Simulation summary

Crystal  Space group  System  Theory  EA [eV]
beta-Zn<sub>2</sub>V<sub>2</sub>O<sub>7</sub>  C2/m, No. 12  (110)-oriented surface, O termination above O and Zn, from the bulk band edges  HSE06  4.72
Ba<sub>2</sub>MnTeO<sub>6</sub>  Fm-3m, No. 225  (100)-oriented surface, a half-occupied layer of Ba termination above O, from the bulk band edges  HSE06  1.19
BaTeO<sub>3</sub>  P2<sub>1</sub>/m, No. 11  (011)-oriented surface, Te termination above O, from the bulk band edges  HSE06  2.01
CaLaPS  R3m, No. 160  (10-17)-oriented surface, a half-occupied layer of Ca termination above S, from the bulk band edges  HSE06  2.61
Rb<sub>2</sub>TiSi<sub>3</sub>O<sub>9</sub>  P6<sub>3</sub>/m, No. 176  (10-12)-oriented surface, O (out of SiO) termination above O (out of RbO), O, Rb (out of RbO), O, Si, Si (out of SiO) and Rb, from the bulk band edges  HSE06  2.05
Y2SiO5  P21/c  (10-1) surface, ending in O over 2 O, from the bulk band edges  HSE06  1.05
In<sub>3</sub>CrF<sub>6</sub>  R-3, No. 148  (12-32)-oriented surface, In termination above F (out of InF<sub>2</sub>), F, InF (out of InF<sub>2</sub>), 2 F and F, from the bulk band edges  r²SCAN+U  3.59
La<sub>4</sub>N<sub>2</sub>Se<sub>3</sub>  C2/c, No. 15  (100)-oriented surface, a half-occupied layer of Se termination above Se and La, from the bulk band edges  r²SCAN+rVV10  3.86
KHTeOF<sub>4</sub>  P2<sub>1</sub>, No. 4  (10-1)-oriented surface, a half-occupied layer of F termination above a half-occupied layer of F and Te, from the bulk band edges  r2SCAN  1.96
K<sub>2</sub>Ni(H<sub>2</sub>P<sub>2</sub>O<sub>7</sub>)<sub>2</sub>·2H<sub>2</sub>O  P-1, No. 2  (100)-oriented surface, H (out of HO) termination above O (out of HO) and K, from the bulk band edges  HSE06  1.06
half-Heusler YPdBi  -  (111)-oriented surface, Bi termination above Pd, from the bulk band edges  r2SCAN  4.50
beta-CaB<sub>4</sub>O<sub>7</sub>  -  (010)-oriented surface, 2 O termination above CaB<sub>2</sub>, from the bulk band edges  HSE06  -0.35
ordered Ge<sub>0.125</sub>Si<sub>0.875</sub>  P-43m, No. 215  (110)-oriented surface, GeSi<sub>3</sub> termination above 4 Si, from the bulk band edges  r2SCAN  4.62
Ba<sub>2</sub>(NO<sub>3</sub>)(OH)<sub>3</sub>  P-62m, No. 189  (10-11)-oriented surface, a half-occupied layer of OH termination above Ba, from the bulk band edges  HSE06  1.40
ordered Mg<sub>0.75</sub>Zn<sub>0.25</sub>O  P-43m, No. 215  (211)-oriented surface, a half-occupied layer of Mg<sub>2</sub>O<sub>2</sub> termination above MgZnO<sub>2</sub>, from the bulk band edges  r2SCAN  2.79
CuMg<sub>2</sub>InS<sub>4</sub>  I-42m, No. 121  (001)-oriented surface, a half-occupied layer of CuIn termination above 2 S, from the bulk band edges  r2SCAN  3.26
zinc-blende MgSe  -  (211)-oriented surface, a half-occupied layer of MgSe termination above MgSe, from the bulk band edges  HSE06  3.81
scheelite-type ScVO4  I41/a  (101) surface, ending in ScO over O, from the bulk band edges  r2SCAN  4.01
alpha-LiNbWO<sub>6</sub>  -  (110)-oriented surface, O termination above 2 O, from the bulk band edges  HSE06  4.60
GaAlO<sub>3</sub>  R32, No. 155  (01-12)-oriented surface, 2 O termination above GaAl, from the bulk band edges  r2SCAN  2.27
MgB<sub>4</sub>O<sub>7</sub>  Cmcm, No. 63  (210)-oriented surface, O (out of B<sub>3</sub>O<sub>6</sub>) termination above BO, B<sub>2</sub>O<sub>3</sub> (out of B<sub>3</sub>O<sub>6</sub>), Mg, BO<sub>3</sub> (out of B<sub>3</sub>O<sub>6</sub>), BO, B<sub>3</sub>O<sub>5</sub> (out of B<sub>3</sub>O<sub>6</sub>) and Mg, from the bulk band edges  HSE06  0.54
BaCaGa<sub>4</sub>O<sub>8</sub>  Imm2, No. 44  (110)-oriented surface, a half-occupied layer of Ba termination above GaO, from the bulk band edges  HSE06  2.52
In<sub>4</sub>Te<sub>3</sub>  Pnnm, No. 58  (010)-oriented surface, Te termination above In, In and Te, from the bulk band edges  HSE06  4.06
MgHgS2  R3m  (01-18) surface, ending in MgHgS2 over MgHgS2, from the bulk band edges  r2SCAN  4.94